First-principles data

LaNiZnSi (R3m)
functional: PET-OMat-S (machine-learned potential)
formation energy: -0.51 eV/atom

V₃TaC₄ (Pm3̄m, No. 221)
functional: GGA-PBEsol
formation energy: -0.52 eV/atom